Simulation summary

a collision-limit estimate on r2SCAN-D4//PBE0-D3(BJ) run on gas-phase reaction CoCp(CO)(SMe2) → CoCp(SMe2) + CO (remark: not checked against measurements; a ground state's spin is unsure) finished: log10 of the upper limit to the high-pressure-limit rate constant (s⁻¹) at 200 °C = -2.0, log10 of the upper limit to the high-pressure-limit rate constant (s⁻¹) at 300 °C = 1.7, log10 of the upper limit to the high-pressure-limit rate constant (s⁻¹) at 400 °C = 4.3
a collision-limit estimate on CCSD(T)//PBE0-D3(BJ) run on gas-phase reaction Al(NEtMe)3 → Al(NEtMe)2 + NEtMe (remark: not checked against measurements) finished: log10 of the upper limit to the high-pressure-limit rate constant (s⁻¹) at 200 °C = -22.2, log10 of the upper limit to the high-pressure-limit rate constant (s⁻¹) at 300 °C = -14.8, log10 of the upper limit to the high-pressure-limit rate constant (s⁻¹) at 400 °C = -9.6
a collision-limit estimate on ωB97M-V//PBE0-D3(BJ) run on the gas-phase reaction ZrFCl3 → ZrCl3 + F (remark: not checked against measurements) finished: log10 of the upper limit to the high-pressure-limit rate constant (s⁻¹) at 200 °C = -52.5, log10 of the upper limit to the high-pressure-limit rate constant (s⁻¹) at 300 °C = -40.4, log10 of the upper limit to the high-pressure-limit rate constant (s⁻¹) at 400 °C = -32.0
a collision-limit estimate on CCSD(T)//PBE0-D3(BJ) run on gas-phase reaction WPhCl5 → WCl5 + Ph (remark: not checked against measurements; spin-orbit coupling is treated only roughly) finished: log10 of the upper limit to the high-pressure-limit rate constant (s⁻¹) at 200 °C = 3.8, log10 of the upper limit to the high-pressure-limit rate constant (s⁻¹) at 300 °C = 6.5, log10 of the upper limit to the high-pressure-limit rate constant (s⁻¹) at 400 °C = 8.4
a collision-limit estimate on r2SCAN-D4//PBE0-D3(BJ) run on gas-phase reaction ZnMe(NEtMe) → Zn(NEtMe) + Me (remark: not checked against measurements) finished: log10 of the upper limit to the high-pressure-limit rate constant (s⁻¹) at 200 °C = -14.4, log10 of the upper limit to the high-pressure-limit rate constant (s⁻¹) at 300 °C = -8.7, log10 of the upper limit to the high-pressure-limit rate constant (s⁻¹) at 400 °C = -4.7
a collision-limit estimate on r2SCAN-D4//PBE0-D3(BJ) run on the gas-phase reaction [InMe2F]2 → 2 InMe2F (remark: not checked against measurements) finished: log10 of the upper limit to the high-pressure-limit rate constant (s⁻¹) at 200 °C = -2.9, log10 of the upper limit to the high-pressure-limit rate constant (s⁻¹) at 300 °C = 0.9, log10 of the upper limit to the high-pressure-limit rate constant (s⁻¹) at 400 °C = 3.5
a collision-limit estimate on r2SCAN-D4//PBE0-D3(BJ) run on gas-phase reaction MgMeCl → MgCl + Me (remark: not checked against measurements) finished: log10 of the upper limit to the high-pressure-limit rate constant (s⁻¹) at 200 °C = -9.3, log10 of the upper limit to the high-pressure-limit rate constant (s⁻¹) at 300 °C = -4.7, log10 of the upper limit to the high-pressure-limit rate constant (s⁻¹) at 400 °C = -1.4
a collision-limit estimate on ωB97M(2)//PBE0-D3(BJ) run on gas-phase reaction PH2(SiH3) → PH2 + SiH3 (remark: not checked against measurements) finished: log10 of the upper limit to the high-pressure-limit rate constant (s⁻¹) at 200 °C = -15.4, log10 of the upper limit to the high-pressure-limit rate constant (s⁻¹) at 300 °C = -9.7, log10 of the upper limit to the high-pressure-limit rate constant (s⁻¹) at 400 °C = -5.6
a collision-limit estimate on CCSD(T)//PBE0-D3(BJ) run on the gas-phase reaction FeBr2 → FeBr + Br (remark: not checked against measurements; a ground state's spin is unsure; a large T1 diagnostic) finished: log10 of the upper limit to the high-pressure-limit rate constant (s⁻¹) at 200 °C = -31.3, log10 of the upper limit to the high-pressure-limit rate constant (s⁻¹) at 300 °C = -22.9, log10 of the upper limit to the high-pressure-limit rate constant (s⁻¹) at 400 °C = -17.1
a collision-limit estimate on r2SCAN-D4//PBE0-D3(BJ) run on gas-phase reaction PMe2(hmds) → PMe2 + hmds, hmds: bis(trimethylsilyl)amido (remark: not checked against measurements) finished: log10 of the upper limit to the high-pressure-limit rate constant (s⁻¹) at 200 °C = -12.6, log10 of the upper limit to the high-pressure-limit rate constant (s⁻¹) at 300 °C = -6.8, log10 of the upper limit to the high-pressure-limit rate constant (s⁻¹) at 400 °C = -2.7
a collision-limit estimate on ωB97M(2)//PBE0-D3(BJ) run on gas-phase reaction PI3 → PI2 + I (remark: not checked against measurements) finished: log10 of the upper limit to the high-pressure-limit rate constant (s⁻¹) at 200 °C = -3.1, log10 of the upper limit to the high-pressure-limit rate constant (s⁻¹) at 300 °C = 0.4, log10 of the upper limit to the high-pressure-limit rate constant (s⁻¹) at 400 °C = 2.8
a collision-limit estimate on ωB97M-V//PBE0-D3(BJ) run on gas-phase reaction LaCl3(NHMe2) → LaCl3 + HNMe2 (remark: not checked against measurements) finished: log10 of the upper limit to the high-pressure-limit rate constant (s⁻¹) at 200 °C = 3.5, log10 of the upper limit to the high-pressure-limit rate constant (s⁻¹) at 300 °C = 6.1, log10 of the upper limit to the high-pressure-limit rate constant (s⁻¹) at 400 °C = 8.0
a collision-limit estimate on ωB97M(2)//PBE0-D3(BJ) run on the gas-phase reaction Zr(NH2)(OMe)3 → Zr(OMe)3 + NH2 (remark: not checked against measurements) finished: log10 of the upper limit to the high-pressure-limit rate constant (s⁻¹) at 200 °C = -26.3, log10 of the upper limit to the high-pressure-limit rate constant (s⁻¹) at 300 °C = -18.5, log10 of the upper limit to the high-pressure-limit rate constant (s⁻¹) at 400 °C = -13.0
a collision-limit estimate on ωB97M(2)//PBE0-D3(BJ) run on the gas-phase reaction WF6(NHMe2) → WF6 + HNMe2 (remark: not checked against measurements) finished: log10 of the upper limit to the high-pressure-limit rate constant (s⁻¹) at 200 °C = 11.5, log10 of the upper limit to the high-pressure-limit rate constant (s⁻¹) at 300 °C = 12.8
a collision-limit estimate on ωB97M(2)//PBE0-D3(BJ) run on gas-phase reaction Cu(hfac)(SMe2) → Cu(hfac) + Me2S, hfac: hexafluoroacetylacetonato (remark: not checked against measurements) finished: log10 of the upper limit to the high-pressure-limit rate constant (s⁻¹) at 200 °C = 0.6, log10 of the upper limit to the high-pressure-limit rate constant (s⁻¹) at 300 °C = 3.7, log10 of the upper limit to the high-pressure-limit rate constant (s⁻¹) at 400 °C = 5.8
a collision-limit estimate on r2SCAN-D4//PBE0-D3(BJ) run on gas-phase reaction HfCl3(NH2) → HfCl2(NH2) + Cl (remark: not checked against measurements) finished: log10 of the upper limit to the high-pressure-limit rate constant (s⁻¹) at 200 °C = -39.6, log10 of the upper limit to the high-pressure-limit rate constant (s⁻¹) at 300 °C = -29.8, log10 of the upper limit to the high-pressure-limit rate constant (s⁻¹) at 400 °C = -23.0
a collision-limit estimate on PBE0-D3(BJ) run on gas-phase reaction In(mmp)3 → In(mmp)2 + mmp, mmp: 1-methoxy-2-methyl-2-propoxo (remark: not checked against measurements) finished: log10 of the upper limit to the high-pressure-limit rate constant (s⁻¹) at 200 °C = -15.2, log10 of the upper limit to the high-pressure-limit rate constant (s⁻¹) at 300 °C = -8.7, log10 of the upper limit to the high-pressure-limit rate constant (s⁻¹) at 400 °C = -4.2
a collision-limit estimate on r2SCAN-D4//PBE0-D3(BJ) run on gas-phase reaction SbCl2(OiPr) → SbCl2 + OiPr (remark: not checked against measurements) finished: log10 of the upper limit to the high-pressure-limit rate constant (s⁻¹) at 200 °C = -12.9, log10 of the upper limit to the high-pressure-limit rate constant (s⁻¹) at 300 °C = -7.2, log10 of the upper limit to the high-pressure-limit rate constant (s⁻¹) at 400 °C = -3.2
a collision-limit estimate on ωB97M-V//PBE0-D3(BJ) run on gas-phase reaction Hf(CH2Ph)Cl3 → HfCl3 + CH2Ph (remark: not checked against measurements) finished: log10 of the upper limit to the high-pressure-limit rate constant (s⁻¹) at 200 °C = -12.3, log10 of the upper limit to the high-pressure-limit rate constant (s⁻¹) at 300 °C = -6.8, log10 of the upper limit to the high-pressure-limit rate constant (s⁻¹) at 400 °C = -2.9
a collision-limit estimate on r2SCAN-D4//PBE0-D3(BJ) run on gas-phase reaction HfCl3(dmp) → HfCl3 + dmp, dmp: 3-dimethylaminopropyl (remark: not checked against measurements) finished: log10 of the upper limit to the high-pressure-limit rate constant (s⁻¹) at 200 °C = -19.5, log10 of the upper limit to the high-pressure-limit rate constant (s⁻¹) at 300 °C = -12.5, log10 of the upper limit to the high-pressure-limit rate constant (s⁻¹) at 400 °C = -7.6
a collision-limit estimate on ωB97M-V//PBE0-D3(BJ) run on gas-phase reaction ZnMeEt → ZnMe + Et (remark: not checked against measurements) finished: log10 of the upper limit to the high-pressure-limit rate constant (s⁻¹) at 200 °C = -12.6, log10 of the upper limit to the high-pressure-limit rate constant (s⁻¹) at 300 °C = -7.2, log10 of the upper limit to the high-pressure-limit rate constant (s⁻¹) at 400 °C = -3.3
a collision-limit estimate on ωB97M(2)//PBE0-D3(BJ) run on gas-phase reaction [Cd(OiPr)2]2 → 2 Cd(OiPr)2 (remark: not checked against measurements) finished: log10 of the upper limit to the high-pressure-limit rate constant (s⁻¹) at 200 °C = 1.7, log10 of the upper limit to the high-pressure-limit rate constant (s⁻¹) at 300 °C = 4.9, log10 of the upper limit to the high-pressure-limit rate constant (s⁻¹) at 400 °C = 7.1
a collision-limit estimate on ωB97M(2)//PBE0-D3(BJ) run on the gas-phase reaction GeCl2(OH)2 → GeCl(OH)2 + Cl (remark: not checked against measurements) finished: log10 of the upper limit to the high-pressure-limit rate constant (s⁻¹) at 200 °C = -26.3, log10 of the upper limit to the high-pressure-limit rate constant (s⁻¹) at 300 °C = -18.7, log10 of the upper limit to the high-pressure-limit rate constant (s⁻¹) at 400 °C = -13.5
a collision-limit estimate on PBE0-D3(BJ) run on gas-phase reaction FeCl2 → FeCl + Cl (remark: not checked against measurements; a ground state's spin is unsure) finished: log10 of the upper limit to the high-pressure-limit rate constant (s⁻¹) at 200 °C = -35.4, log10 of the upper limit to the high-pressure-limit rate constant (s⁻¹) at 300 °C = -26.4, log10 of the upper limit to the high-pressure-limit rate constant (s⁻¹) at 400 °C = -20.0
a collision-limit estimate on ωB97M(2)//PBE0-D3(BJ) run on gas-phase reaction MnCp(CO)2(CNMe) → MnCp(CO)2 + CNMe, CNMe: methyl isocyanide (remark: not checked against measurements; far from the other functionals; a ground state's spin is unsure) finished: log10 of the upper limit to the high-pressure-limit rate constant (s⁻¹) at 200 °C = -14.8, log10 of the upper limit to the high-pressure-limit rate constant (s⁻¹) at 300 °C = -8.9, log10 of the upper limit to the high-pressure-limit rate constant (s⁻¹) at 400 °C = -4.7
a collision-limit estimate on ωB97M(2)//PBE0-D3(BJ) run on the gas-phase reaction AlEt3(NCMe) → AlEt3 + MeCN, NCMe: acetonitrile (remark: not checked against measurements) finished: log10 of the upper limit to the high-pressure-limit rate constant (s⁻¹) at 200 °C = 9.4, log10 of the upper limit to the high-pressure-limit rate constant (s⁻¹) at 300 °C = 10.8, log10 of the upper limit to the high-pressure-limit rate constant (s⁻¹) at 400 °C = 11.8
a collision-limit estimate on ωB97M(2)//PBE0-D3(BJ) run on gas-phase reaction BMe3(NH3) → BMe3 + NH3 (remark: not checked against measurements) finished: log10 of the upper limit to the high-pressure-limit rate constant (s⁻¹) at 200 °C = 12.4
a collision-limit estimate on ωB97M(2)//PBE0-D3(BJ) run on gas-phase reaction SiI → Si + I (remark: not checked against measurements) finished: log10 of the upper limit to the high-pressure-limit rate constant (s⁻¹) at 200 °C = -17.6, log10 of the upper limit to the high-pressure-limit rate constant (s⁻¹) at 300 °C = -11.9, log10 of the upper limit to the high-pressure-limit rate constant (s⁻¹) at 400 °C = -8.0
a collision-limit estimate on PBE0-D3(BJ) run on gas-phase reaction In(OiPr)3 → In(OiPr)2 + OiPr (remark: not checked against measurements) finished: log10 of the upper limit to the high-pressure-limit rate constant (s⁻¹) at 200 °C = -10.3, log10 of the upper limit to the high-pressure-limit rate constant (s⁻¹) at 300 °C = -4.9, log10 of the upper limit to the high-pressure-limit rate constant (s⁻¹) at 400 °C = -1.0
a collision-limit estimate on PBE0-D3(BJ) run on gas-phase reaction WF2(OH)4 → WF2(OH)3 + OH (remark: not checked against measurements) finished: log10 of the upper limit to the high-pressure-limit rate constant (s⁻¹) at 200 °C = -19.8, log10 of the upper limit to the high-pressure-limit rate constant (s⁻¹) at 300 °C = -13.2, log10 of the upper limit to the high-pressure-limit rate constant (s⁻¹) at 400 °C = -8.6
a collision-limit estimate on PBE0-D3(BJ) run on gas-phase reaction Sc(dmae)3 → Sc(dmae)2 + dmae, dmae: 2-dimethylaminoethoxo (remark: not checked against measurements; the functionals disagree widely) finished: log10 of the upper limit to the high-pressure-limit rate constant (s⁻¹) at 200 °C = -32.6, log10 of the upper limit to the high-pressure-limit rate constant (s⁻¹) at 300 °C = -23.1, log10 of the upper limit to the high-pressure-limit rate constant (s⁻¹) at 400 °C = -16.5
a collision-limit estimate on ωB97M(2)//PBE0-D3(BJ) run on gas-phase reaction NiCp(allyl) → Ni(allyl) + Cp (remark: not checked against measurements; far from the other functionals) finished: log10 of the upper limit to the high-pressure-limit rate constant (s⁻¹) at 200 °C = -33.0, log10 of the upper limit to the high-pressure-limit rate constant (s⁻¹) at 300 °C = -23.7, log10 of the upper limit to the high-pressure-limit rate constant (s⁻¹) at 400 °C = -17.1